Calculated properties

Q: What does r²SCAN+rVV10 give for MgSrBaP2 (space group Cmc21) (at a temperature of 300 K)?
A: The cubic force at classical thermal amplitudes (% of harmonic) is 17, the Γ_4ph as a percentage of Γ_total for heat-carrying phonons is 4 and the percentage of lattice thermal conductivity from wave-like tunnelling is 3.

Q: What does r2SCAN meta-GGA give for Ba2HoRuO6 (space group Fm-3m) (at 300 K)?
A: The cubic force at classical thermal amplitudes (% of harmonic) is 16, the Γ_4ph as a percentage of Γ_total for heat-carrying phonons is 16 and the percentage of lattice thermal conductivity from wave-like tunnelling is 4.